## Co1 Ga1 Hf1(10$\bar{1}$0) slab [P$\bar{6}$2m], 6.0 Å film
DFT (LDA) results
remark: doubtful: it includes the strain energy of another functional's geometry
surface energy σ: 2.75 J/m²

## Se1 Te1(110) slab [P4/mmm], 8.6 Å film
PW91 results
remark: doubtful: it includes the strain energy of another functional's geometry
surface energy σ: 0.13 J/m²

## manganese bismuth(10$\bar{1}$0) slab [P6$_{3}$/mmc], 7.5 Å film
MACE-MPA-0 (machine-learned potential) results
surface energy σ: 0.70 J/m²

## ordered Ga$_{0.8}$Al$_{0.2}$P(11$\bar{2}$0) slab [R3m], 7.7 Å film
DFT (LDA) results
remark: doubtful: it includes the strain energy of another functional's geometry
surface energy σ: 1.04 J/m²

## Ru2 Ta1 Ti1(110) slab [P4/mmm], 6.5 Å film
r2SCAN+rVV10 results
remark: doubtful: it includes the strain energy of another functional's geometry
surface energy σ: 2.77 J/m²

## ordered PbS$_{0.6}$Se$_{0.4}$(100) slab [Imm2], 4.3 Å film
DFT (PBE) results
surface energy σ: 0.17 J/m²

## ordered W$_{0.8}$Mo$_{0.2}$(100) slab [C2/m], 6.4 Å film
EAM (force field) results
surface energy σ: 3.10 J/m²

## Ge6 Nb1 Ta2(001) slab [C222], 6.8 Å film
DFT (PBEsol) results
remark: doubtful: it includes the strain energy of another functional's geometry
surface energy σ: 2.13 J/m²